DFT results

Calculations on Ga on In's site next to N on O's site in bixbyite In2O3 (space group Ia-3) (charge 0, C1 symmetry) with HSE06 at r2SCAN's lattice yield a N-Ga bond distance at the defect site of 2.008 Å.